DFT results

A C atom (in CO; bonded to O, and to Co of the surface) of reacted W(CO)6 (split into C5O5W (on Co and Si) and CO (on Co)) on clean CoSi2(111) surface with Si–Co–Si trilayer termination (coverage 0.91 per nm²) was studied in r²SCAN+rVV10 (remark: other products may be lower), where its C–O bond length equals 1.15 angstrom, its r(C_ads–Co_surf) equals 1.73 angstrom and its height relative to the topmost heavy atom of the surface before adsorption equals 1.4 angstrom.

Within r²SCAN+rVV10, the reaction Al(CH3)2* → AlCH3* + CH3* (decomposition of an adsorbed fragment; the group's CH3 moves to a surface Si atom that is three or more bonds from its site, and its Al atom bonds to a surface Si atom that is two bonds from its site) at the two atoms of one dimer (Si-Al(CH3)2 and Si-CH3) on otherwise bare Si(001)-(2×1) (2.36 nm² cell) (remark: the surface rearranged as it relaxed) is found to have a transition-state interatomic distance of the C–Si bond made in the reaction of 2.33 angstrom, a transition-state interatomic distance of the Al–Si bond made in the reaction of 3.97 angstrom, a R(Al-C) in the transition-state geometry, bond broken of 2.11 angstrom and a lower limit of the transition-state imaginary frequency of 244 1/cm.

a monolayer of GeSe isostructural with SnS (at -4% biaxial strain, relaxed from a polar start) was studied in GGA-PBEsol (remark: not checked against measurements), where its calculated band gap equals 0.2 eV.

Within PBE0-D3(BJ)//ωB97X-D3(BJ), the gas-phase dissociative electron attachment e⁻ + Hf(SiCl3)Cl3 → Hf(SiCl3)Cl2 + Cl⁻ (remark: not checked against measurements) is found to have a thermochemical onset at 0 K of 1.88 eV.

the gas-phase dissociative ionization e⁻ + SiMe3(NHMe) → SiMe2(NHMe)⁺ + CH3 + 2 e⁻ was studied in PBE0-D3(BJ)//ωB97X-D3(BJ) (remark: not checked against measurements), where its thermochemical onset at 0 K equals 9.29 eV.

The ligand transfer F* + AlCl(CH3)2 → CH3* + AlFCl(CH3), which hands CH3 to a top Al atom (originally bonded to 3 O and 3 F) on fluorinated (0001)-oriented alpha-phase Al2O3, fluorine areal density 15.3×10¹⁴ cm⁻² (1.37 nm² cell) was studied in rev-vdW-DF2//r²SCAN+rVV10 (remark: r2SCAN+rVV10 missed its lab check on barriers; a surface atom is also pulled from its site), where its reaction barrier with respect to the adsorbed reactant equals 1.66 eV, its energy of the TS referenced to the separated reactants equals 1.32 eV and its reverse activation barrier relative to the adsorbed products equals 0.89 eV.

the second intermediate in the aqueous cleavage of the P-O bond of PO(OH)2-OPO(OH)2 (a cluster model of phosphosilicate glass) by HF2⁻ (3 further explicit waters, etchant at 1 mol/L, associative path; at this point: adduct) was studied in ωB97M-V/SMD//B3LYP-D4, where its Wiberg bond order (WBO) of the phosphorus–oxygen bond to the leaving group equals 0.51, its IAO charge on the central P atom equals 2.28 e, its IAO atomic charge on the departing O atom equals -0.99 e and its Wiberg bond order of the new P–F bond equals 0.52.

Within transition-state theory on r²SCAN+rVV10, AlCl3 adsorbed on a full inhibitor layer of butanethiol (bound by BuSH → C4H9S* + ½ H2; 5.7 per nm²), less one molecule per cell, on clean (0001) facet of Ru (1.57 nm² cell, gas at 10 Pa) (remark: not checked against measurements; with estimated vibrations) is found to have a log10(equilibrium coverage) of the molecularly adsorbed species at 250 °C, as a fraction of sites and with reactions neglected of 0.0.